Computed values

α-cristobalite SiO2(101) surface with 4.9 single silanol groups/nm², reaction O-H* + AlHMe2 → O-AlMe2* + H2 (first ligand exchange), periodic cell with a 1.63 nm² cross section by HSE06-D3(BJ)//r2SCAN+rVV10 with a CCSD(T) cluster correction (remark: not checked against measurements) → binding energy of the reactant to the surface (negative if bound) -1.34 eV, reaction energy from separated reactants to separated products -2.22 eV, E(adsorbed products before desorption) − E(separated reactants) -2.27 eV, desorption energy E_des of the gaseous product 0.05 eV
Al at a Σ = 13 (510)[001] symmetric tilt GB in body-centred cubic Mo, one segregated atom for every 0.76 nm² of boundary by r²SCAN (remark: only its sign was checked against measurements) → Δ(2γ_int) per solute atom in the Rice-Wang model, solute at its most stable site on either fracture surface (negative = embrittling) -0.99 eV, solute-induced change in work of separation, with the solute at its most stable site on either fracture surface -0.21 J m⁻²